Formula	Space group	Case	Functional	Result
YC4	Cmcm	-	DFT (r2SCAN)	density 3.81 g/cm³; energy above competing phases 124 meV/atom; cohesive energy 7.04 eV/atom; states at Fermi level 0.16 per eV per atom
Rb2Zn3Te4	C222	-	hybrid DFT (HSE06)	calculated band gap 2.25 eV
hexagonal Al3 Cu2 Y1	No. 191	-	DFT (r2SCAN)	magnetic moment 0.00 μB per atom
rhombohedral F6 Ga1 Nb1	No. 148	-	G0W0 from r2SCAN (with r2SCAN's spin-orbit coupling added)	calculated least direct gap by G0W0 with spin-orbit coupling 6.74 eV; calculated excess of the least direct gap over the band gap by G0W0 with spin-orbit coupling 0.00 eV
tetragonal B1 Li1 O2	No. 122	gap: HSE06, wavelength: 589, thickness: 500	r2SCAN with independent particles and HSE06's gap, at 589 nm	refractive index at 589 nm, if that lies below the direct gap 1.66; birefringence at 589 nm, if that lies below the direct gap 0.010
monoclinic C1 I5 Y4	No. 12	wavelength: 633, thickness: 10	r2SCAN+rVV10, for the best-conducting or the mean polarisation	energy of the lowest plasmon for the best-conducting or the mean polarisation 0.85 eV
tetragonal Ag2 O4 Si1 Zn1	No. 134	-	DFT (r2SCAN)	formation energy -1.57 eV per atom
Tl2HfSe3	P21/m	temperature: 300	r2SCAN+rVV10	share of the heat-carrying phonons' scattering that is by four-phonon collisions at 300 K by the Boltzmann equation in r2SCAN 12 %; free path beyond which half of the heat is carried at 300 K by the Boltzmann equation in r2SCAN 10.1 nm
hexagonal Cs1 O2 Sc1	No. 194	carriers: electrons	PBEsol, with HSE06's band energies	electron mobility from full matrix elements, along the best axis 88 cm²/(V s); electron mobility in the basal plane, where the crystal is tetragonal, trigonal or hexagonal 88 cm²/(V s); electron mobility along c, where the crystal is tetragonal, trigonal or hexagonal 39 cm²/(V s); weighted electron mobility, the mobility times the density-of-states mass to the power 3/2 90 cm²/(V s); momentum relaxation time of electrons 18 fs; size of the Seebeck coefficient with 10¹⁸ electrons per cm³, by that model 450 μV/K
LiCuO	I4/mmm	-	a calculation of effective masses (r2SCAN on HSE06's structure, without spin-orbit coupling)	mean hole mass in r2SCAN 3.85 mₑ; density-of-states mass of the electrons 1.00 mₑ; electron mass in the lightest direction 0.61 mₑ; electron mass in the heaviest direction 0.67 mₑ; electrons' distance to the next band at their edge 1.32 eV; density-of-states mass of the holes 3.39 mₑ
tetragonal H4 Ni1 Ti3	No. 123	-	DFT (r2SCAN)	magnetic moment 0.13 μB per atom
orthorhombic Cu1 Ga1 Pt2	No. 65	-	DFT (r2SCAN)	volume 14.0 Å³ per atom